DFT results

At the EAM (force field) level, orthorhombic Zr3TiPd2 (No. 38) (remark: doubtful: it relaxed to a cell whose proportions differ from the given one's by over 8%) shows a bulk modulus of 129 GPa.
According to DFT-r2SCAN, monoclinic InGa2P2As (No. 8) (lattice fixed to that of InGa2P2Sb) has an average nearest-neighbor distance of 2.465 Å and an As-site bond length averaged over the 4 nearest neighbours of 2.564 Å.
According to DFT-r2SCAN, tetragonal FeIrCu2 (No. 99) (remark: not the ground state) has a D_calc of 12.47 g/cm^3, an average nearest-neighbor distance of 2.540 Å, a unit-cell parameter a of 2.675 Å, a cell length c of 6.979 Å and an Ir-site bond length averaged over the 12 nearest neighbours of 2.636 Å.
According to DFT-HSE06, rhombohedral Ti2PtN (No. 166) has a density of states within about 0.2 eV of the Fermi energy of 0.406 states/eV per atom and an average v_F of 4.797 10⁵ m/s.
At the SevenNet-l3i5 (machine-learned potential) level, LiNbO3-type ZnGeO3 (No. 161) shows a formation energy of -1.48 eV per atom.
According to DFT-PBEsol, Sc3GaN4 (I4/mmm) has an average volume per atom of 10.8 Å³ per atom.
According to DFT-r2SCAN, rhombohedral Ni3AgAu2In6 (No. 148) (+3% (0001) biaxial strain) has a lowest optical phonon frequency at Γ (imaginary shown as negative) of 58.13 1/cm.
According to WC, cubic ScCu4Au (No. 216) (lattice fixed to that of ScNi4Au) has a density of states within about 0.2 eV of the Fermi energy of 0.563 states/eV per atom.